Calculated properties

HSE12+SOC run on In3Al2NP4(010) (Cm), film thickness 7.8 Å (remark: doubtful: it includes the strain energy of another functional's geometry) finished: surface energy = 0.8 J/m²
B3LYP run on MgCu2SiSe4 (Pmn21), S_Se defect (site 1 of 3), 1-in-16 replacement finished: theoretical widest gap near the Fermi level = 2.282 eV, theoretical gap between filled and empty levels = 2.282 eV
PBEsol run on VRuAg2 (P4/nmm), neutral V-on-Ru antisite, 32-atom cell, from the pure elements finished: formation energy = 0.6 eV
r²SCAN run on Hf3TiSe8, neutral Hf vacancy (site 2 of 2) in a sheet, 36-atom cell finished: height between the outermost atoms = 3.223 Å, mean outward shift of the defect site's first shell of neighbours = 0.063 Å, largest shift of a host atom = 0.174 Å
LC-ωPBE run on MgV2Cl6 (C2/m), neutral V vacancy, 27-atom cell (remark: not the ground state; doubtful) finished: theoretical widest gap near the Fermi level = 5.712 eV, theoretical gap between filled and empty levels = 5.712 eV
N12 run on Co2Sb3 (R-3c), Sb_i (q = 0) defect, supercell of 30 atoms, under cobalt-rich conditions (remark: doubtful: it includes the strain energy of another functional's geometry) finished: formation energy = 1.9 eV
MGGAC run on BaMnAs2O8 (C2/m) (remark: not the ground state) finished: largest spin moment on one atom = 2.789 μB
r²SCAN run on CaY2SnN (P4/mmm), B_i (q = 0) defect, 30-atom supercell finished: largest shift of a host atom = 0.065 Å
r²SCAN run on CaTiSb2 (R3m) finished: lattice constant a = 4.109 Å, lattice constant c = 21.95 Å
PBEsol run on KSrBrI2 (Cmcm), neutral I vacancy, 30-atom cell, from the pure elements finished: formation energy = 3.7 eV
rev-vdW-DF2 run on MgZnSc4Se8 (F-43m) finished: formation energy = -1.5 eV per atom
r²SCAN run on MgCdZn3Te5(010) (Cm), film thickness 4.4 Å finished: electron affinity = 2.9 eV
HSE06 run on Ba3YFe2O9 (P-3m1), neutral Ba interstitial, 30-atom cell finished: density of states within about 0.4 eV of the Fermi level = 0.009 states/eV per atom, net spin moment of the cell = 16 μB, largest spin moment on one atom = 3.973 μB
LDA run on Mn5Ge, (100)-cut slab, thickness t ≈ 7 Å (remark: doubtful) finished: work function = 4.6 eV
r²SCAN run on BaAl (R-3m), Si_Al defect, 1-in-14 replacement finished: lattice constant a = 4.545 Å, lattice constant c = 27.96 Å, mean distance from the doped site to its 3 nearest neighbours = 2.568 Å, change in volume per atom = -1.734 %
PBEsol run on Fr2AgGaF6 (Fm-3m), Cd_Ga defect, 1-in-4 replacement (remark: doubtful) finished: substitution energy = 2.9 eV
r2SCAN+rVV10 run on MgO (Fm-3m) finished: theoretical widest gap near the Fermi level = 5.637 eV, theoretical gap between filled and empty levels = 5.637 eV; vs measured: band gap = 7.7 eV (rock salt)
r²SCAN run on Ni3Cu (Imm2) finished: density of states within about 0.2 eV of the Fermi level = 0.932 states/eV per atom, mean Fermi velocity = 2.912 10⁵ m/s, spin polarisation near the Fermi level = -66.10 %, largest spin moment on one atom = 0.662 μB
PBEsol run on ordered MgS0.2Se0.8 (Immm), P_S defect, 1-in-7 replacement finished: net spin moment of the cell = 1 μB, largest spin moment on one atom = 0.350 μB
r2SCAN+rVV10 run on HfNiSi2 (P4/nmm), Pt_Ni defect, 1-in-8 replacement finished: density of states within about 0.4 eV of the Fermi level = 0.556 states/eV per atom
r2SCAN+D3(BJ)-ATM run on Ag4CdGe2S7 (Cc), As_S defect (site 2 of 7), 1-in-14 replacement finished: theoretical gap between filled and empty levels = 0.251 eV
HSE12s run on MAX-phase V2GaC finished: density of states within about 0.4 eV of the Fermi level = 0.450 states/eV per atom
PBEsol run on Sc3Ru2Pt, (101)-cut slab, around 12 Å thick, {310} surface in the parent cubic setting, substitutional Co on the outermost Ru sites finished: work function = 3.4 eV
r²SCAN run on Ni5ZnP (P4/mmm), Te substituting for P, 1 in 4 finished: lattice constant a = 3.609 Å, lattice constant c = 6.289 Å, mean distance from the doped site to its 8 nearest neighbours = 2.399 Å, change in volume per atom = 4.162 %